Simulation summary

According to HSE06, MgO (No. 87) has a calculated Eg (direct) of 5.000 eV. When MgO (rock-salt, Fm-3m) is measured, the band gap is 8.0 eV (approximate value).
At the HISS level, S7Sn4Te (No. 160) shows a calculated Eg (direct) of 1.463 eV and a directionally averaged hole effective mass (harmonic mean) of 0.794 m_e.
At the TPSS level, AgAlS2 (No. 84) (lattice parameters set to AgAlSe2 values) shows a calculated Eg (direct) of 3.330 eV. Measurements on unstrained AgAlS2 (chalcopyrite, I-42d) find a band gap of 3.13 eV.
At the LDA level, H4La4S2SeTe (No. 12) (biaxial ε∥ = -0.75%, (010) plane) shows a calculated Eg (direct) of 1.874 eV.